Simulation summary

Calculations on a (10-10)-oriented surface of sodium niobium sulfide NaNbS₂ (P6₃/mmc) (5.9 Å thick layer) with MACE-MPA-0 (machine-learned potential) yield a surface formation energy of 0.99 J/m².